Computed values

Q: What does DFT (PBE) give for a two-dimensional (2D) nanosheet of rhenium sulfide selenide (ReSeS)?
A: The D(E) averaged from about 0.2 eV below to about 0.2 eV above EF is 0.749 states/eV per atom.

Task: estimate the r2SCAN meta-GGA result for C15 CaPt2 in No. 227.
Answer: D(E) averaged from about 0.2 eV below to about 0.2 eV above EF 0.652 states/eV per atom and melting temperature 2147 K

Task: estimate the DFT (PBE) result for Zn2FeSi in No. 225 (fixed Co2FeSi cell).
Answer: D(E) averaged from about 0.2 eV below to about 0.2 eV above EF 0.678 states/eV per atom, avg. Fermi velocity vF 3.638 10⁵ m/s, spin polarization near EF -25.81 %, max. atomic spin moment ms 0.913 Bohr magnetons, orientationally averaged unscreened plasma frequency 4.862 eV and ρ0λ averaged over transport directions 8.453 10⁻¹⁶ Ω m²

Q: What does SCAN give for Pd4Al3Ga in No. 146?
A: The D(E) averaged from about 0.2 eV below to about 0.2 eV above EF is 0.230 states/eV per atom.

Q: What does WC give for Pb2SbVO6 in No. 38?
A: The D(E) averaged from about 0.2 eV below to about 0.2 eV above EF is 0.294 states/eV per atom, the spin polarization near EF is 83.37 % and the max. atomic spin moment ms is 1.316 Bohr magnetons.

Task: estimate the revPBE result for IrRhCo2 in No. 156 (remark: doubtful: the average over energy may be far from the value at the Fermi level itself, and can even change the other way).
Answer: D(E) averaged from about 0.2 eV below to about 0.2 eV above EF 1.046 states/eV per atom

Task: estimate the DFT-LDA result for TaNbVN3 in P3m1.
Answer: D(E) averaged from about 0.2 eV below to about 0.2 eV above EF 0.127 states/eV per atom

Q: What does DFT-LDA give for InGaNSb in No. 26 (+1% axial strain in the [001] direction)?
A: The D(E) averaged from about 0.2 eV below to about 0.2 eV above EF is 0.125 states/eV per atom, the E(ε) − E(0) is 0.816 meV atom⁻¹ and the σ (uniaxial, tension positive) is 1.253 GPa.

Task: estimate the r2SCAN meta-GGA result for Si5Ge4Sn in R3m (at 4 GPa).
Answer: D(E) averaged from about 0.2 eV below to about 0.2 eV above EF 0.081 states/eV per atom

Task: estimate the DFT (PBE) result for Ga3Sb2As in No. 156 (-0.75% (0001) biaxial strain).
Answer: D(E) averaged from about 0.2 eV below to about 0.2 eV above EF 0.028 states/eV per atom

Q: What does DFT (PBE) give for Cu3Al in P4/mmm (-3% uniaxial strain along [001])?
A: The D(E) averaged from about 0.2 eV below to about 0.2 eV above EF is 0.302 states/eV per atom and the avg. Fermi velocity vF is 10.06 10⁵ m/s.

Q: What does DFT-LDA give for 1T-platinum diselenide?
A: The D(E) averaged from about 0.2 eV below to about 0.2 eV above EF is 0.260 states/eV per atom.

Task: estimate the TPSS result for rock-salt YBi in Fm-3m.
Answer: D(E) averaged from about 0.2 eV below to about 0.2 eV above EF 0.148 states/eV per atom

Q: What does DFT (PBE) give for TiCoCu2 in No. 47 (+1.5% axial strain in the [100] direction)?
A: The D(E) averaged from about 0.2 eV below to about 0.2 eV above EF is 0.657 states/eV per atom, the avg. Fermi velocity vF is 3.021 10⁵ m/s, the spin polarization near EF is -20.95 %, the max. atomic spin moment ms is 0.581 Bohr magnetons, the E(ε) − E(0) is 1.353 meV atom⁻¹ and the σ (uniaxial, tension positive) is 2.037 GPa.

Task: estimate the LDA (VWN) result for B11 TiCu (-0.75% (110) biaxial strain).
Answer: D(E) averaged from about 0.2 eV below to about 0.2 eV above EF 0.593 states/eV per atom and avg. Fermi velocity vF 3.879 10⁵ m/s

Task: estimate the LAK result for CoNi3GeSi3 in No. 6.
Answer: D(E) averaged from about 0.2 eV below to about 0.2 eV above EF 0.268 states/eV per atom

Q: What does DFT (PBE) give for Nb2CoCuSn2 in No. 156?
A: The D(E) averaged from about 0.2 eV below to about 0.2 eV above EF is 0.812 states/eV per atom.

Q: What does DFT (PBEsol) give for Ru2Ni2Cu in No. 12?
A: The D(E) averaged from about 0.2 eV below to about 0.2 eV above EF is 1.158 states/eV per atom.

Q: What does MS2 give for hcp ruthenium metal?
A: The D(E) averaged from about 0.2 eV below to about 0.2 eV above EF is 0.786 states/eV per atom.

Q: What does DFT-LDA give for Ru2CoNiAl4 in No. 65?
A: The D(E) averaged from about 0.2 eV below to about 0.2 eV above EF is 0.473 states/eV per atom.

Q: What does DFT (PBE) give for NdFe2Sb2 in No. 139?
A: The D(E) averaged from about 0.2 eV below to about 0.2 eV above EF is 1.478 states/eV per atom, the spin polarization near EF is 62.61 % and the max. atomic spin moment ms is 3.273 Bohr magnetons.

Q: What does DFT (PBE) give for SnGe in P2?
A: The D(E) averaged from about 0.2 eV below to about 0.2 eV above EF is 0.449 states/eV per atom.

Q: What does DFT (PBE) give for ZrHf3Si4 in No. 25 (remark: doubtful)?
A: The D(E) averaged from about 0.2 eV below to about 0.2 eV above EF is 0.461 states/eV per atom.

Task: estimate the DFT-LDA result for LaRh2As2 in P4/nmm (+1.5% biaxial strain in the (001) plane).
Answer: D(E) averaged from about 0.2 eV below to about 0.2 eV above EF 0.765 states/eV per atom